{"formula": "Na2Zn2O3", "sg": "P21/c", "xc": "the study of doping limits (r²SCAN, against HSE06's band edges)", "n-type doping limit below the conduction band minimum [eV]": -0.38, "p-type doping limit above the VBM [eV]": 0.42}
{"formula": "NaAsSeS", "sg": "Cc", "xc": "the study of doping limits (r²SCAN+rVV10, against HSE06's band edges)", "n-type doping limit below the conduction band minimum [eV]": -0.41, "p-type doping limit above the VBM [eV]": -0.16}
{"formula": "rock-salt PbTe", "xc": "the study of doping limits (r²SCAN+rVV10, against HSE06's band edges)", "n-type doping limit below the conduction band minimum [eV]": 0.04, "p-type doping limit above the VBM [eV]": -0.34}
{"formula": "SrCaMgAs2", "sg": "Cmc21", "xc": "the study of doping limits (r²SCAN+rVV10, against HSE06's band edges)", "n-type doping limit below the conduction band minimum [eV]": -0.34, "p-type doping limit above the VBM [eV]": -0.18}